| compound | system | method | remark | switching barrier [meV per formula unit] |
|---|---|---|---|---|
| wurtzite GaN with Sc on 8.33% of the cation sites | (0001) film at +1% biaxial strain, one quasi-random Ga44Sc4N48 cell, lowest unconstrained path found for polarization reversal in 48 formula units | r²SCAN+rVV10 | not checked against measurements | 107.4 |
| Ga-doped wurtzite Al0.67Sc0.33N with Ga on 8.33% of cation sites | (0001) film, ε_xx = ε_yy = -1%, single SQS cell (Al28Sc16Ga4N48), lowest unconstrained switching pathway found, 48 f.u. switched | HSE06 on r²SCAN+rVV10 geometries | not checked against measurements | 68.5 |
| polar orthorhombic (Pca21) ZrO2 with Ce on 6.25% of the cation sites | (111) film with ε_xx = ε_yy = +2% in the film plane, one Zr30Ce2O64 SQS supercell, all polar units switched together via the tetragonal phase | HSE06 on r²SCAN+rVV10 geometries | not checked against measurements; the tetragonal structure is distorted | 19.1 |
| wurtzite GaN | (0001) film at -2% biaxial strain, uniform polarization reversal through the layered hexagonal structure | RPA@r²SCAN on r²SCAN+rVV10 geometries | not checked against measurements | 721.7 |